r2SCAN+rVV10 gives the band of the O-H stretch of hydrogen-bonded OH bonded to two Al and Zn (the higher in wavenumber of 2 such; one mode per cell) at the reacting site after the step O-SiMe3* + ZnEt2 → O-ZnEt* + SiMe3Et (earlier: SiMe3(NMe2) binds at O-H and loses NMe2 as HNMe2) on hydroxylated α-Al2O3(0001), with 15.3 bridging OH per nm² (1.4 nm² cell) (remark: such values missed their lab check in r2SCAN+rVV10; the product may have lower forms) a harmonic frequency of 3584 1/cm and a harmonic wavenumber after deuteration (H → D) of 2611 1/cm.